- amorphous-phase InGaZnO4, O atom (of a hydroxyl; neighbours Ga at 1.88 Å (which has 4 O), Zn at 2.28 Å (5 O), In at 2.31 Å (3 O); H at 1.021 Å; 1.02 Å from the defect) at interstitial H (charge -1; as a hydroxyl; nearest metals Ga at 2.3 Å, Ga at 2.5 Å, Zn at 2.8 Å, In at 2.9 Å and In at 3.0 Å): HSE06 ΔSCF on r2SCAN geometries (remark: a learned potential made the glass; it may ionize in a larger cell; metals trap two of the electrons, and in HSE06 such forms are almost never as stable as charge +1; includes a lasting rearrangement of the glass; without the cell's charged background, about 0.2 eV higher per unit of positive charge) ΔE_B(O 1s) with respect to the pristine-film O average 1.05 eV